Computed values

At the PBEsol level, InGaAl2N3P in Cm, monoclinic shows an energy of mixing ΔE_mix (reference states: Ga2Al2N3P and In2Al2N3P, both in space group Cmm2) of 12.52 meV atom⁻¹.

According to PBEsol, In3GaAl4N6P2 in Cm, monoclinic has an energy of mixing ΔE_mix (reference states: Ga2Al2N3P and In2Al2N3P, both in space group Cmm2) of 14.27 meV atom⁻¹.